| formula | symmetry | system | method | remark | result |
|---|---|---|---|---|---|
| Sn4Hg2S3Te3 | Pm, No. 6 | - | SCAN+rVV10 | - | onset of strong absorption (10 per μm) 1.178 eV; reflectance at 589 nm 49.78 %; refractive index at 589 nm 3.776; extinction coefficient at 589 nm 2.696; refractive index at 193 nm 1.282; extinction coefficient at 193 nm 1.775 |
| Ti3Nb2Ru5 | P2/m, No. 10 | (110) face, 11.2 Å thick film | PBEsol | - | work function 3.86 eV |
| Zr2RuRh | Amm2 | - | optPBE-vdW | doubtful: the cell and its end members may not have kept one structure | energy of mixing from ZrRh and ZrRu in the Cmcm structure -19.51 meV/atom |
| CuAl2PSe2 | F222, No. 22 | - | BEEF-vdW | - | mean electron mass 0.20 electron masses |
| Cd4Te2SSe | Cm | - | PBEsol+D3(BJ) | - | mean electron mass 0.07 electron masses |
| Mg3PdZn | - | film with its surfaces parallel to the (110) planes, ca. 9 Å thick, in the ordered crystal's own setting | PBEsol | - | work function 3.56 eV |
| magnesium hafnate (MgHfO3) | R-3, No. 148 | (10-11) face, 13.1 Å thick film | r2SCAN | - | surface energy 1.66 J/m² |
| GeSeTe | P2_1/m, No. 11 | - | rVV10 | - | lowest optical phonon at the zone centre (negative if imaginary) 50.24 cm⁻¹ |
| Ca3Ir2B | C2/c | (110) surface, 12.2 Å film | HSE06 | - | work function 2.88 eV |
| C15 TaV2 | Fd-3m, No. 227 | Hf dopant on a vanadium site (Hf_V), 1 out of 16 | SG4 | - | density of states within about 0.4 eV of the Fermi level 1.241 states/eV per atom |
| Y3CuZn2 | P4/mmm, No. 123 | - | BEEF-vdW | doubtful: it includes the strain energy of another functional's geometry | energy of formation -0.34 eV per atom |
| LiCa2TcH6 | Fm-3m | Mo substituting for Tc, 1 in 4 | HSE06 | doubtful | calculated widest gap near the Fermi level 1.367 eV |
| CsCaHClF | Pmmm, No. 47 | - | PET-MAD-S 1.6 (machine-learned potential) | - | shear modulus (Hill average) 18.36 GPa; Young's modulus (Hill average) 46.37 GPa; Poisson's ratio (Hill average) 0.263; longitudinal speed of sound in a polycrystal 4.257 km/s; transverse speed of sound in a polycrystal 2.414 km/s; elastic Debye temperature 276.7 K |
| MnRu5Al4 | P4/mmm, No. 123 | (110) face, 4.2 Å thick film | PBEsol | - | surface energy 2.64 J/m² |
| V4GaGeC2 | P-6m2, No. 187 | - | PET-MAD-S 1.6 (machine-learned potential) | - | energy of formation -0.59 eV per atom |
| TiCoAl4 | Amm2 | - | HSE06 | - | density of states within about 0.4 eV of the Fermi level 0.397 states/eV per atom |